DFT-r2SCAN gives Fe3Ga5O12 (No. 164) a net magnetization of 0.00 μ_B/atom.
DFT-r2SCAN gives AlFe2Sn (No. 123) a net magnetization of 0.00 μ_B/atom.
DFT-r2SCAN predicts that Cs2NaInBi2 (Ibam) has a net magnetization of 0.00 μ_B/atom.
DFT-r2SCAN gives NO4Ta3 (No. 188) a net magnetization of 0.00 μ_B/atom.
DFT-r2SCAN predicts that CNTi6 (No. 163) has a net magnetization of 0.00 μ_B/atom.
r2SCAN+U gives Cu2NiO3 (No. 13) a net magnetization of 0.00 μ_B/atom.
r2SCAN+U predicts that BaNiO4Y (No. 129) (remark: the magnetic order is undecided) has a net magnetization of 0.14 μ_B/atom.
DFT-r2SCAN gives ReSc2 (No. 6) (remark: the magnetic order is undecided) a net magnetization of 0.29 μ_B/atom.
DFT-r2SCAN gives Ir2Mn (No. 164) a net magnetization of 0.00 μ_B/atom.
r2SCAN+rVV10 gives CuMgMnPtSe4 (No. 160) (remark: the magnetic order is undecided) a net magnetization of 0.00 μ_B/atom.
r2SCAN+U gives PbCu6O8 (Fm-3m) a net magnetization of 0.00 μ_B/atom.
DFT-r2SCAN gives O7P2Si (No. 4) a net magnetization of 0.00 μ_B/atom.
DFT-r2SCAN gives C2MoTa (No. 166) a net magnetization of 0.00 μ_B/atom.
r2SCAN+U predicts that Fe2O5P (No. 91) has a net magnetization of 0.00 μ_B/atom.
DFT-r2SCAN predicts that BRhSc (No. 189) has a net magnetization of 0.00 μ_B/atom.
DFT-r2SCAN gives CoSi2Ta (No. 62) (remark: the magnetic order is undecided) a net magnetization of 0.09 μ_B/atom.
r2SCAN+rVV10 predicts that AlO(NO3) (Pca21) has a net magnetization of 0.00 μ_B/atom.
DFT-r2SCAN predicts that BaIn2Se4 (No. 62) has a net magnetization of 0.00 μ_B/atom.
r2SCAN+U predicts that BaCo2RuO5 (R-3m) has a net magnetization of 0.00 μ_B/atom.
r2SCAN+rVV10 gives Cu3InO3 (P2/c) a net magnetization of 0.00 μ_B/atom.
r2SCAN+U predicts that Ba2Fe3O6(O2) (C2) has a net magnetization of 0.00 μ_B/atom.
DFT-r2SCAN predicts that Mo3OsReTa3 (No. 206) has a net magnetization of 0.00 μ_B/atom.
r2SCAN+U gives NiCoIr2O6 (P21/m) a net magnetization of 0.00 μ_B/atom.
DFT-r2SCAN gives AcNbO4 (No. 13) a net magnetization of 0.00 μ_B/atom.